DFT results

crystal & space group & theory & plasma frequency [eV] & rms Fermi velocity [×10⁵ m/s] & resistivity times mean free path [×10⁻¹⁶ Ω m²] & lowest plasma frequency [eV] & highest plasma frequency [eV] & resistivity times mean free path along best axis [×10⁻¹⁶ Ω m²] \\
\hline
BaCu2Au9 & I41/amd & r²SCAN & 4.32 & 6.86 & 19.3 & 4.04 & 4.82 & 15.8 \\
BaAu2GaSi & P4/nmm & r²SCAN & 4.89 & 6.58 & 14.4 & 4.25 & 5.18 & 12.2 \\